Relaxed structures from a DFT study of Cr on Ga's site in Ga3AlAs4 (P-43m)

They can include metastable forms and reference structures, such as a clean host or a free molecule. Learned potentials proposed many of the starting structures, and made any amorphous part.

A periodic cell (Al12As48CrGa35, atomic moments summing to 2.6 μB), relaxed in r2SCAN:
96
Lattice="5.6712 11.3425 5.6712 5.6712 5.6712 -11.3425 -5.6712 11.3425 -5.6712" pbc="T T T"
As 1.409 18.445 -15.534
Ga 0.001 14.193 -14.176
As 1.417 15.608 -12.756
As 4.242 24.104 -12.757
Al 5.672 5.7 -11.326
Al -0.012 11.355 -11.344
Ga 2.834 14.194 -11.342
Al 0.011 17.009 -11.318
Ga 2.859 19.848 -11.32
As 4.205 9.979 -9.983
As 1.397 12.783 -9.933
As 7.078 12.754 -9.925
As -1.424 15.599 -9.914
As 4.259 15.603 -9.922
As 1.426 18.435 -9.911
As 4.263 21.284 -9.918
Ga 2.848 5.697 -8.503
Ga 0.002 8.514 -8.507
Cr 5.619 8.576 -8.539
Ga 8.496 11.331 -8.506
Ga -2.84 11.356 -8.505
Ga 2.809 11.366 -8.521
Ga -0.004 14.194 -8.497
Ga 5.673 14.181 -8.504
Ga 2.84 17.016 -8.498
Ga 5.667 19.855 -8.51
Ga 2.832 22.694 -8.505
As 4.311 7.087 -7.078
As 1.414 9.938 -7.086
As 7.102 9.873 -7.075
As -1.426 12.773 -7.082
As 4.255 12.753 -7.094
As 1.418 15.605 -7.075
As 7.087 15.603 -7.084
As 4.256 18.438 -7.082
As 9.922 18.444 -7.086
As 1.413 21.276 -7.086
As 7.066 21.287 -7.105
As 4.25 24.116 -7.091
Ga 2.831 2.848 -5.674
Al 0 5.687 -5.677
Ga -2.838 8.522 -5.669
Ga 2.847 8.509 -5.686
Al 5.675 11.327 -5.684
Al 0 11.358 -5.671
Ga -2.852 14.182 -5.654
Ga 2.838 14.174 -5.672
Ga 8.51 14.191 -5.666
Al 0.003 17.025 -5.662
Al 5.674 17.02 -5.668
Ga 2.836 19.859 -5.67
Ga 8.482 19.873 -5.699
As 1.421 7.099 -4.261
As -1.406 9.934 -4.261
As 4.252 9.929 -4.258
As 7.087 12.759 -4.267
As -1.416 15.601 -4.256
As 4.254 15.603 -4.259
As 9.929 15.616 -4.251
As 7.09 18.444 -4.259
As 1.42 12.764 -4.25
As 1.418 18.445 -4.246
As 4.252 21.278 -4.249
Ga 0.001 2.847 -2.831
Ga -2.838 5.682 -2.842
Ga 2.834 5.683 -2.833
Ga 0.01 8.525 -2.841
Ga 5.67 8.513 -2.835
Ga -2.822 11.342 -2.829
Ga 2.843 11.35 -2.832
Ga 0.003 14.185 -2.832
Ga 5.672 14.182 -2.845
Ga 2.837 17.02 -2.834
Ga -0.007 19.859 -2.828
As 1.414 4.267 -1.411
As -1.424 7.117 -1.437
As 4.257 7.092 -1.412
As 1.427 9.932 -1.411
As -1.404 12.761 -1.41
As 4.257 12.773 -1.412
As 1.418 15.607 -1.414
As 7.086 15.612 -1.423
As 4.25 18.445 -1.418
As 1.41 21.287 -1.41
Al -0.022 5.697 -0.025
Ga 2.837 8.504 0.008
Al 0.008 11.345 0.005
Al 5.671 11.352 0.001
Ga 2.838 14.19 0.005
Al 0.001 17.025 -0.001
As 4.255 9.934 1.416
As 1.421 12.765 1.42
As 7.084 12.773 1.417
As 4.261 15.611 1.415
As 1.413 18.444 1.414
Ga 2.838 11.346 2.84

A periodic cell (Al6As24CrGa17, charge +1, net moment 2 μB), relaxed in HSE06:
48
Lattice="-5.6712 -5.6712 5.6712 -5.6712 5.6712 5.6712 -5.6712 0 -11.3425" pbc="T T T"
As -7.094 1.423 -7.094
Ga -8.493 -2.807 -5.685
Al -11.321 0.009 -5.676
Al -5.639 0.007 -5.674
Ga -8.518 2.863 -5.657
As -7.075 -1.408 -4.265
As -9.922 1.421 -4.255
As -9.929 -4.235 -4.237
As -12.755 -1.424 -4.247
Ga -8.485 0.015 -2.865
Cr -11.347 -2.827 -2.825
Ga -14.191 0.013 -2.808
Ga -2.832 -0.01 -2.838
Ga -11.341 2.845 -2.835
Ga -5.666 2.834 -2.831
As -15.606 -1.405 -1.404
As -9.922 -1.421 -1.423
As -4.248 -1.421 -1.417
As -12.759 1.425 -1.413
As -7.086 1.411 -1.417
As -9.919 4.247 -1.411
Ga -8.487 -2.865 0.01
Al -11.361 0.008 0.004
Al -5.67 -0.009 -0.008
Al -0.028 0.009 0.007
Ga -8.5 2.825 0.002
As -9.919 -4.253 1.424
As -12.756 -1.41 1.423
As -7.089 -1.415 1.41
As -9.919 1.406 1.412
As -4.266 1.415 1.414
As -7.085 4.248 1.416
Ga -5.671 -2.84 2.827
Ga -8.504 -0.008 2.834
Ga -2.843 -0.009 2.806
Ga -11.33 2.834 2.829
Ga -5.675 2.835 2.841
Ga -14.172 -0.005 2.864
As -7.088 -4.253 4.247
As -9.921 -1.414 4.258
As -4.258 -1.414 4.251
As -12.742 1.415 4.254
As -7.087 1.406 4.256
Ga -8.52 -2.863 5.658
Al -11.339 -0.007 5.678
Ga -8.507 2.824 5.666
As -9.92 1.41 7.088
As -7.091 4.247 7.083

A periodic cell (Al6As24CrGa17, net moment 3 μB), relaxed in HSE06:
48
Lattice="-5.6712 -5.6712 5.6712 -5.6712 5.6712 5.6712 -5.6712 0 -11.3425" pbc="T T T"
As -7.08 -1.387 -9.921
Ga -8.514 0.016 -8.493
As -7.175 1.464 -7.019
Al -11.327 -5.639 -5.665
Ga -8.44 -2.822 -5.735
Al -11.344 -0.022 -5.651
Al -5.683 0.034 -5.678
Ga -8.569 2.85 -5.609
As -9.832 -4.214 -4.324
As -7.072 -1.412 -4.264
As -12.741 -1.451 -4.216
As -9.954 1.408 -4.227
Cr -11.337 -2.962 -2.837
Ga -14.176 -0.014 -2.829
Ga -8.508 -0.016 -2.844
Ga -2.832 -0.004 -2.836
Ga -5.664 2.832 -2.836
Ga -11.341 2.853 -2.835
As -9.945 -1.449 -1.448
As -4.25 -1.42 -1.413
As -12.728 1.408 -1.444
As -7.093 1.412 -1.425
As -9.929 4.285 -1.421
Ga -8.506 -2.839 -0.006
Al -11.339 -0.02 -0.016
Al -5.673 0.003 -0.005
Ga -8.513 2.842 -0.014
As -9.918 -4.255 1.417
As -12.752 -1.419 1.421
As -7.089 -1.412 1.411
As -9.924 1.409 1.404
As -4.259 1.416 1.414
As -7.086 4.25 1.414
Ga -5.674 -2.837 2.835
Ga -14.163 0.014 2.823
Ga -8.505 0.003 2.836
Ga -11.335 2.835 2.83
Ga -5.672 2.832 2.84
As -7.091 -4.253 4.255
As -9.922 -1.412 4.259
As -4.258 -1.417 4.254
As -12.748 1.418 4.257
As -7.083 1.408 4.268
As -4.268 4.259 4.263
Ga -8.504 -2.837 5.676
Al -11.338 0.004 5.677
Ga -8.496 2.842 5.683
As -9.917 1.415 7.096

A periodic cell (Al6As24CrGa17, charge -1, net moment 4 μB), relaxed in HSE06:
48
Lattice="-5.6712 -5.6712 5.6712 -5.6712 5.6712 5.6712 -5.6712 0 -11.3425" pbc="T T T"
As -7.076 -1.385 -9.915
Ga -8.498 0.029 -8.468
As -9.908 -1.42 -7.075
As -7.136 1.453 -7.031
Al -11.308 -5.645 -5.667
Ga -8.448 -2.863 -5.71
Al -5.702 0.026 -5.675
Ga -8.562 2.807 -5.634
As -9.875 -4.216 -4.311
As -7.075 -1.423 -4.251
As -4.247 1.409 -4.254
As -9.956 1.38 -4.223
Cr -11.34 -2.835 -2.833
Ga -5.669 -2.833 -2.823
Ga -8.516 -0.04 -2.803
Ga -2.834 -0.004 -2.836
Ga -11.341 2.836 -2.835
As -7.088 -4.255 -1.409
As -4.248 -1.416 -1.402
As -12.725 1.38 -1.448
As -7.085 1.42 -1.427
As -9.934 4.287 -1.427
As -9.869 -1.458 -1.349
Ga -8.461 -2.824 0.05
Al -11.309 -0.03 -0.007
Al -5.671 0.01 0.006
Ga -8.519 2.846 -0.022
As -12.774 -1.42 1.403
As -9.929 1.429 1.416
As -4.249 1.416 1.409
As -7.089 4.255 1.403
As -7.053 -1.404 1.455
Ga -11.357 -2.834 2.807
Ga -14.183 0.03 2.797
Ga -8.505 0.018 2.836
Ga -5.667 2.838 2.824
Ga -5.654 -2.834 2.863
As -9.958 -1.404 4.217
As -7.091 -4.262 4.255
As -7.078 1.428 4.255
As -4.262 4.25 4.251
Ga -8.548 -2.824 5.62
Al -11.339 0.011 5.668
Al -5.7 -0.032 5.68
Ga -8.49 2.845 5.692
As -7.139 -1.462 7.023
As -9.924 1.421 7.099
Ga -8.492 -0.04 8.471

A periodic cell (Al6As24CrGa17, charge -2, net moment 5 μB), relaxed in HSE06:
48
Lattice="-5.6712 -5.6712 5.6712 -5.6712 5.6712 5.6712 -5.6712 0 -11.3425" pbc="T T T"
As -7.078 -1.402 -9.922
Ga -8.505 -0.018 -8.444
As -9.941 -1.442 -7.051
As -7.095 1.377 -7.072
Ga -8.512 -2.901 -5.652
Al -5.723 -0.014 -5.665
Ga -8.498 2.768 -5.692
As -9.915 -4.291 -4.269
As -7.102 -1.442 -4.23
As -9.935 1.405 -4.242
Cr -11.341 -2.827 -2.834
Ga -5.69 -2.831 -2.802
Ga -8.511 -0.006 -2.795
Ga -2.835 0.009 -2.836
Ga -11.341 2.822 -2.835
As -7.115 -4.265 -1.414
As -9.898 -1.388 -1.388
As -4.253 -1.406 -1.4
As -12.744 1.404 -1.428
As -7.059 1.444 -1.423
As -9.932 4.27 -1.42
Ga -8.51 -2.786 -0.005
Al -16.959 -0.012 -0.004
Al -11.302 -0.003 -0.01
Al -5.668 0.02 0.015
Ga -8.516 2.844 -0.013
As -9.915 -4.266 1.393
As -12.741 -1.443 1.38
As -7.072 -1.405 1.445
As -9.939 1.449 1.437
As -4.222 1.406 1.415
As -7.086 4.265 1.401
Ga -11.326 -2.83 2.801
Ga -14.176 -0.017 2.772
Ga -8.505 0.029 2.836
Ga -5.648 2.842 2.802
Ga -5.683 -2.832 2.87
As -9.937 -1.404 4.229
As -7.069 1.451 4.234
As -4.236 4.231 4.231
As -7.094 -4.267 4.277
Ga -8.499 -2.787 5.675
Al -11.344 0.019 5.658
Al -5.707 -0.002 5.683
Ga -8.494 2.844 5.684
As -7.109 -1.389 7.059
As -9.949 1.443 7.094
Ga -8.497 -0.006 8.464

A periodic cell (Al6As24CrGa17, charge +3), relaxed in HSE06:
48
Lattice="-5.6712 -5.6712 5.6712 -5.6712 5.6712 5.6712 -5.6712 0 -11.3425" pbc="T T T"
As -6.99 1.521 -7.182
Ga -8.469 -2.764 -5.709
Al -11.295 0.003 -5.675
Al -5.587 0.005 -5.668
Ga -8.535 2.909 -5.64
As -7.06 -1.398 -4.278
As -9.908 1.412 -4.261
As -12.69 -1.496 -4.167
As -10.031 -4.137 -4.148
Ga -8.463 0.017 -2.887
Cr -11.346 -2.816 -2.826
Ga -14.219 0.018 -2.782
Ga -2.831 -0.022 -2.835
Ga -11.336 2.836 -2.841
Ga -5.675 2.827 -2.805
As -9.99 -1.489 -1.493
As -4.251 -1.42 -1.422
As -12.768 1.419 -1.412
As -7.096 1.4 -1.403
As -9.92 4.23 -1.417
Ga -8.465 -2.891 0.023
Al -11.386 0.004 0.005
Al -5.666 -0.015 -0.009
Al -0.077 0.009 -0.002
Ga -8.491 2.821 0.018
As -9.921 -4.231 1.437
As -12.756 -1.405 1.438
As -7.091 -1.409 1.404
As -9.909 1.383 1.394
As -4.283 1.429 1.435
As -7.084 4.248 1.423
Ga -5.661 -2.843 2.801
Ga -8.505 -0.019 2.836
Ga -2.852 -0.025 2.759
Ga -11.302 2.831 2.804
Ga -14.154 -0.02 2.913
Ga -5.705 2.827 2.864
As -7.086 -4.228 4.235
As -4.255 -1.409 4.24
As -12.724 1.435 4.236
As -9.921 -1.408 4.266
As -7.097 1.381 4.278
As -4.285 4.276 4.28
Ga -8.55 -2.893 5.642
Al -11.348 -0.014 5.678
Ga -8.519 2.82 5.65
As -9.913 1.4 7.073
As -7.087 4.231 7.085

A periodic cell (Al6As24CrGa17, charge +3), relaxed in HSE06:
48
Lattice="-5.6712 -5.6712 5.6712 -5.6712 5.6712 5.6712 -5.6712 0 -11.3425" pbc="T T T"
As -9.918 -1.412 -7.079
As -7.09 1.42 -7.089
Ga -8.48 -2.83 -5.681
Al -11.305 0.002 -5.661
Al -5.63 -0.006 -5.675
Ga -8.526 2.842 -5.662
As -7.069 -1.406 -4.266
As -12.757 4.238 -4.25
As -9.931 -4.239 -4.244
As -12.755 -1.407 -4.238
As -9.919 1.423 -4.245
Ga -8.474 0.01 -2.873
Cr -11.342 -2.834 -2.824
Ga -14.199 0.002 -2.808
Ga -2.831 0 -2.836
Ga -11.342 2.824 -2.838
As -7.088 -4.244 -1.422
As -9.917 -1.404 -1.426
As -4.243 -1.425 -1.421
As -12.76 1.42 -1.422
As -7.082 1.414 -1.41
As -9.927 4.24 -1.421
Ga -8.492 -2.835 -0.001
Al -11.37 -0.003 -0.008
Al -5.651 0 -0.012
Al -0.036 0.003 0.005
Ga -8.506 2.82 -0.014
As -9.918 -4.232 1.421
As -12.768 -1.408 1.416
As -7.076 -1.406 1.411
As -9.926 1.399 1.405
As -4.249 1.427 1.424
As -7.106 4.242 1.424
Ga -11.34 -2.831 2.827
Ga -5.663 -2.834 2.836
Ga -8.498 -0.008 2.823
Ga -2.841 -0.027 2.804
Ga -11.327 2.821 2.832
Ga -5.676 2.823 2.829
Ga -14.172 -0.017 2.864
As -7.095 -4.232 4.249
As -9.936 -1.402 4.271
As -7.093 1.4 4.275
As -4.272 4.266 4.27
Ga -8.504 -2.833 5.666
Al -11.358 0.005 5.676
Ga -8.509 2.822 5.671
As -9.927 1.413 7.096

A periodic cell (Al6As24CrGa17, charge +3, net moment 4 μB), relaxed in HSE06 with forces of up to 0.11 eV/Å left:
48
Lattice="-5.6712 -5.6712 5.6712 -5.6712 5.6712 5.6712 -5.6712 0 -11.3425" pbc="T T T"
As -9.921 -1.403 -7.088
As -7.091 1.432 -7.102
Ga -8.493 -2.826 -5.684
Al -11.309 0.002 -5.665
Al -5.638 0.008 -5.685
Ga -8.516 2.851 -5.662
As -7.074 -1.398 -4.271
As -9.921 1.436 -4.255
As -9.934 -4.221 -4.229
As -12.758 -1.423 -4.248
Ga -8.49 0.009 -2.881
Cr -11.349 -2.817 -2.823
Ga -14.18 0.003 -2.802
Ga -2.83 -0.013 -2.84
Ga -11.34 2.843 -2.836
Ga -5.673 2.832 -2.842
As -15.61 -1.389 -1.397
As -9.916 -1.422 -1.425
As -4.26 -1.428 -1.413
As -12.757 1.431 -1.416
As -7.09 1.411 -1.411
As -9.918 4.255 -1.413
Ga -8.492 -2.863 -0.004
Al -11.362 -0.001 -0.011
Al -5.671 -0.01 -0.01
Al -0.027 0.015 0.018
Ga -8.505 2.826 -0.019
As -9.924 -4.248 1.43
As -12.762 -1.397 1.422
As -7.091 -1.424 1.421
As -1.422 -1.418 1.414
As -9.917 1.401 1.412
As -4.275 1.418 1.421
As -7.096 4.243 1.43
Ga -5.655 -2.849 2.83
Ga -8.491 -0.017 2.832
Ga -2.836 -0.011 2.805
Ga -11.331 2.821 2.813
Ga -14.178 -0.005 2.857
Ga -5.667 2.829 2.851
As -7.101 -4.247 4.245
As -9.93 -1.419 4.263
As -12.742 1.418 4.26
As -7.099 1.405 4.267
Ga -8.509 -2.861 5.67
Al -11.337 -0.009 5.673
Ga -8.494 2.825 5.674
As -9.918 1.408 7.093

A periodic cell (Al6As24CrGa17, charge +1, net moment 2 μB), relaxed in DD-RSH-CAM with forces of up to 0.12 eV/Å left:
48
Lattice="-5.6712 -5.6712 5.6712 -5.6712 5.6712 5.6712 -5.6712 0 -11.3425" pbc="T T T"
As -7.104 1.402 -7.077
As -9.937 4.267 -7.074
Ga -8.494 -2.813 -5.685
Al -11.319 0.014 -5.681
Al -5.637 0.001 -5.67
Ga -8.518 2.862 -5.656
As -7.074 -1.409 -4.268
As -9.925 1.419 -4.257
As -9.928 -4.245 -4.246
As -4.249 1.415 -4.249
Ga -8.481 0.018 -2.867
Cr -11.351 -2.818 -2.819
Ga -14.193 0.014 -2.807
Ga -2.831 -0.011 -2.837
Ga -11.34 2.846 -2.836
Ga -5.665 2.833 -2.831
As -9.905 -1.399 -1.4
As -4.251 -1.419 -1.415
As -12.755 1.423 -1.413
As -7.082 1.41 -1.413
As -9.919 4.25 -1.41
Ga -8.481 -2.868 0.013
Al -11.363 0.013 0.009
Al -5.67 -0.01 -0.009
Al -0.025 0.007 0.005
Ga -8.5 2.826 0.002
As -12.752 -1.41 1.421
As -7.085 -1.41 1.41
As -9.92 1.405 1.411
As -4.27 1.41 1.411
As -7.082 4.25 1.414
Ga -5.671 -2.841 2.827
Ga -8.505 -0.009 2.834
Ga -2.846 -0.013 2.805
Ga -11.331 2.834 2.83
Ga -5.673 2.835 2.84
Ga -14.172 -0.005 2.86
As -7.085 -4.257 4.249
As -9.926 -1.409 4.26
As -4.261 -1.415 4.255
As -12.738 1.409 4.255
As -7.087 1.406 4.256
Ga -8.524 -2.866 5.653
Al -11.34 -0.007 5.679
Ga -8.508 2.825 5.666
As -7.098 -1.405 7.072
As -9.923 1.408 7.084
As -7.088 4.25 7.08

A periodic cell (Al6As24CrGa17, net moment 3 μB), relaxed in DD-RSH-CAM:
48
Lattice="-5.6712 -5.6712 5.6712 -5.6712 5.6712 5.6712 -5.6712 0 -11.3425" pbc="T T T"
As -7.078 -1.383 -9.924
Ga -8.514 0.017 -8.492
As -7.183 1.453 -6.996
Al -11.328 -5.643 -5.671
Ga -8.433 -2.817 -5.744
Al -11.346 -0.018 -5.655
Al -5.682 0.03 -5.672
Ga -8.577 2.855 -5.6
As -9.822 -4.226 -4.347
As -7.07 -1.41 -4.263
As -12.735 -1.444 -4.222
As -9.96 1.403 -4.227
Cr -11.337 -2.978 -2.837
Ga -14.174 -0.014 -2.832
Ga -8.511 -0.017 -2.841
Ga -2.832 -0.005 -2.836
Ga -5.663 2.831 -2.835
Ga -11.34 2.856 -2.835
As -9.952 -1.442 -1.44
As -4.253 -1.417 -1.41
As -12.721 1.402 -1.445
As -7.091 1.409 -1.423
As -9.931 4.29 -1.418
Ga -8.508 -2.836 -0.007
Al -11.338 -0.015 -0.01
Al -5.672 0.003 -0.005
Ga -8.513 2.843 -0.014
As -9.919 -4.257 1.415
As -12.747 -1.415 1.42
As -7.086 -1.41 1.408
As -9.924 1.41 1.404
As -4.26 1.414 1.409
As -7.084 4.253 1.41
Ga -5.675 -2.837 2.835
Ga -14.162 0.015 2.823
Ga -8.505 0.002 2.836
Ga -11.335 2.834 2.833
Ga -5.672 2.831 2.837
As -7.09 -4.255 4.257
As -9.925 -1.41 4.262
As -4.262 -1.414 4.254
As -12.747 1.416 4.262
As -7.082 1.408 4.268
As -4.271 4.261 4.262
Ga -8.502 -2.834 5.677
Al -11.338 0.004 5.677
Ga -8.496 2.842 5.683
As -9.921 1.413 7.094

A periodic cell (Al6As24CrGa17, charge -1, net moment 4 μB), relaxed in DD-RSH-CAM:
48
Lattice="-5.6712 -5.6712 5.6712 -5.6712 5.6712 5.6712 -5.6712 0 -11.3425" pbc="T T T"
As -7.074 -1.383 -9.919
Ga -8.502 0.022 -8.469
As -9.914 -1.419 -7.07
As -7.143 1.431 -7.017
Ga -8.446 -2.863 -5.713
Al -5.704 0.017 -5.667
Ga -8.564 2.806 -5.631
As -9.868 -4.237 -4.325
As -4.248 1.404 -4.258
As -7.075 -1.425 -4.247
As -9.961 1.377 -4.225
Cr -11.34 -2.834 -2.833
Ga -5.67 -2.834 -2.818
Ga -8.512 -0.033 -2.802
Ga -2.834 -0.007 -2.836
Ga -11.341 2.839 -2.835
As -4.25 -1.413 -1.399
As -12.72 1.377 -1.446
As -7.078 1.421 -1.423
As -9.936 4.29 -1.423
As -9.862 -1.436 -1.334
Al -16.978 0.017 -0.003
Al -11.307 -0.021 0.001
Al -5.67 0.01 0.005
Ga -8.518 2.846 -0.022
Ga -8.459 -2.823 0.053
As -12.768 -1.419 1.399
As -9.929 1.432 1.419
As -4.249 1.412 1.405
As -7.088 4.257 1.4
As -7.048 -1.401 1.454
Ga -11.354 -2.836 2.805
Ga -14.179 0.023 2.797
Ga -8.505 0.018 2.836
Ga -5.666 2.838 2.819
Ga -5.656 -2.836 2.866
As -9.963 -1.4 4.218
As -4.262 4.248 4.248
As -7.09 -4.267 4.258
As -12.76 1.412 4.266
As -7.078 1.432 4.252
Ga -8.55 -2.823 5.617
Al -11.34 0.01 5.668
Al -5.703 -0.022 5.672
Ga -8.49 2.845 5.692
As -7.146 -1.44 7.008
As -9.93 1.421 7.095
Ga -8.496 -0.033 8.47

A periodic cell (Al6As24CrGa17, charge -2, net moment 5 μB), relaxed in DD-RSH-CAM:
48
Lattice="-5.6712 -5.6712 5.6712 -5.6712 5.6712 5.6712 -5.6712 0 -11.3425" pbc="T T T"
As -7.076 -1.399 -9.925
Ga -8.505 -0.02 -8.443
As -7.095 1.367 -7.063
As -9.944 -1.439 -7.048
Ga -8.512 -2.902 -5.653
Al -5.724 -0.019 -5.66
Ga -8.498 2.768 -5.691
As -9.915 -4.3 -4.278
As -4.245 1.4 -4.282
As -7.102 -1.443 -4.228
As -9.938 1.404 -4.245
Cr -11.341 -2.826 -2.833
Ga -5.691 -2.831 -2.798
Ga -8.511 -0.003 -2.794
Ga -2.835 0.007 -2.836
Ga -11.341 2.825 -2.835
As -7.115 -4.269 -1.41
As -9.898 -1.376 -1.378
As -4.255 -1.404 -1.396
As -12.741 1.403 -1.425
As -7.055 1.442 -1.421
As -9.934 4.273 -1.417
Ga -8.51 -2.785 -0.004
Al -16.957 -0.017 -0.008
Al -11.3 0.003 -0.005
Al -5.668 0.019 0.015
Ga -8.516 2.843 -0.014
As -12.738 -1.44 1.377
As -7.068 -1.404 1.443
As -4.222 1.402 1.41
As -9.94 1.451 1.44
As -7.084 4.267 1.397
Ga -11.325 -2.831 2.799
Ga -14.176 -0.019 2.771
Ga -8.505 0.027 2.836
Ga -5.647 2.841 2.798
Ga -5.684 -2.832 2.873
As -9.941 -1.403 4.231
As -7.068 1.452 4.231
As -4.236 4.23 4.229
As -7.093 -4.272 4.281
Ga -8.498 -2.785 5.673
Al -11.344 0.019 5.659
Al -5.709 0.004 5.677
Ga -8.494 2.843 5.684
As -7.109 -1.378 7.049
As -9.953 1.441 7.092
Ga -8.497 -0.003 8.464

A periodic cell (Al6As24CrGa17, charge +3), relaxed in DD-RSH-CAM with forces of up to 0.11 eV/Å left:
48
Lattice="-5.6712 -5.6712 5.6712 -5.6712 5.6712 5.6712 -5.6712 0 -11.3425" pbc="T T T"
Al -5.731 0.059 -11.28
As -7.1 1.487 -7.193
As -9.948 -1.433 -7.058
Ga -8.43 -2.773 -5.683
Al -5.6 0.056 -5.733
Ga -8.573 2.896 -5.662
Al -11.342 -0.03 -5.643
As -7.034 -1.352 -4.3
As -9.934 1.407 -4.267
As -9.94 -4.149 -4.123
Ga -8.463 0.028 -2.894
Cr -11.358 -2.78 -2.816
Ga -14.215 0.02 -2.779
Ga -2.832 -0.016 -2.839
Ga -11.343 2.832 -2.836
Ga -5.665 2.824 -2.838
As -9.866 -1.481 -1.476
As -4.249 -1.408 -1.415
As -12.748 1.406 -1.402
As -7.08 1.421 -1.404
As -9.908 4.25 -1.425
Ga -8.442 -2.896 0.033
Al -11.33 -0.031 -0.029
Al -5.681 -0.036 0.001
Ga -8.5 2.809 0.019
As -9.916 -4.248 1.416
As -12.737 -1.424 1.389
As -7.086 -1.417 1.422
As -1.428 -1.418 1.425
As -9.915 1.376 1.394
As -4.3 1.43 1.434
As -7.085 4.256 1.417
Ga -5.67 -2.854 2.837
Ga -8.5 -0.012 2.836
Ga -2.893 -0.044 2.788
Ga -11.3 2.839 2.794
Ga -14.122 -0.038 2.873
Ga -5.702 2.84 2.875
As -9.92 -1.414 4.247
As -12.707 1.432 4.233
As -7.093 -4.251 4.254
As -7.085 1.376 4.278
Ga -8.561 -2.893 5.635
Ga -8.508 2.806 5.647
Al -11.33 -0.039 5.669
As -7.143 -1.477 7.142
As -9.929 1.419 7.072
As -9.98 -1.354 9.976

A periodic cell (Al6As24CrGa17, charge +3, net moment 2 μB), relaxed in DD-RSH-CAM:
48
Lattice="-5.6712 -5.6712 5.6712 -5.6712 5.6712 5.6712 -5.6712 0 -11.3425" pbc="T T T"
As -9.93 -1.403 -7.073
As -7.107 1.405 -7.08
Ga -8.496 -2.855 -5.666
Al -11.327 -0.001 -5.662
Al -5.635 -0.009 -5.68
Ga -8.521 2.827 -5.673
As -7.069 -1.402 -4.266
As -9.932 1.434 -4.255
As -12.752 4.26 -4.26
As -9.931 -4.233 -4.237
Ga -8.479 0.013 -2.877
Cr -11.352 -2.808 -2.811
Ga -14.194 0.006 -2.804
Ga -2.832 -0.016 -2.835
Ga -11.341 2.837 -2.835
Ga -5.664 2.819 -2.838
As -7.073 -4.241 -1.426
As -9.881 -1.38 -1.401
As -4.248 -1.408 -1.407
As -12.751 1.432 -1.416
As -7.074 1.414 -1.413
As -9.919 4.261 -1.42
Ga -8.483 -2.856 0.004
Al -11.354 -0.002 -0.009
Al -5.665 -0.006 0.002
Al -0.019 0.007 0.015
Ga -8.504 2.819 -0.018
As -9.919 -4.244 1.412
As -12.752 -1.399 1.407
As -7.073 -1.406 1.412
As -9.91 1.403 1.398
As -4.26 1.431 1.422
As -7.089 4.262 1.407
Ga -5.671 -2.857 2.835
Ga -14.167 -0.017 2.848
Ga -8.504 -0.024 2.835
Ga -2.853 -0.035 2.806
Ga -11.31 2.813 2.834
Ga -5.695 2.815 2.838
As -7.09 -4.245 4.255
As -9.935 -1.402 4.259
As -7.1 1.405 4.267
Ga -8.52 -2.853 5.663
Al -11.35 -0.004 5.668
Ga -8.505 2.819 5.686
As -7.115 -1.391 7.077
As -9.928 1.411 7.085
As -9.945 -1.396 9.934

A periodic cell (Al6As24CrGa17, charge +3, net moment 4 μB), relaxed in DD-RSH-CAM:
48
Lattice="-5.6712 -5.6712 5.6712 -5.6712 5.6712 5.6712 -5.6712 0 -11.3425" pbc="T T T"
Al -5.68 0.011 -11.326
As -7.108 1.405 -7.079
Ga -8.497 -2.838 -5.681
Al -11.305 0.007 -5.673
Al -5.644 -0.001 -5.682
Ga -8.514 2.847 -5.664
As -7.071 -1.408 -4.272
As -9.926 1.436 -4.255
As -9.935 -4.224 -4.238
As -4.257 1.41 -4.247
Ga -8.483 0.01 -2.887
Cr -11.354 -2.792 -2.81
Ga -14.18 0.006 -2.806
Ga -2.828 -0.012 -2.84
Ga -11.343 2.839 -2.836
As -15.609 -1.395 -1.402
As -9.878 -1.381 -1.384
As -4.26 -1.424 -1.405
As -12.752 1.429 -1.416
As -7.083 1.411 -1.412
As -9.923 4.262 -1.416
Ga -8.485 -2.87 0.007
Al -11.363 0.006 -0.005
Al -5.671 -0.011 -0.008
Ga -8.508 2.825 -0.025
As -12.755 -1.399 1.418
As -7.085 -1.417 1.424
As -1.412 -1.409 1.41
As -9.925 1.408 1.416
As -4.271 1.406 1.416
As -7.096 4.242 1.424
Ga -5.664 -2.851 2.835
Ga -11.339 -2.842 2.821
Ga -14.183 -0.004 2.839
Ga -8.494 -0.01 2.829
Ga -2.837 -0.019 2.811
Ga -11.335 2.822 2.826
Ga -5.658 2.828 2.839
As -7.093 -4.261 4.257
As -9.938 -1.415 4.261
As -4.257 -1.411 4.258
As -12.749 1.406 4.261
As -7.093 1.407 4.265
Ga -8.513 -2.867 5.66
Al -11.336 -0.008 5.672
Ga -8.489 2.826 5.678
As -7.115 -1.39 7.055
As -9.929 1.41 7.092
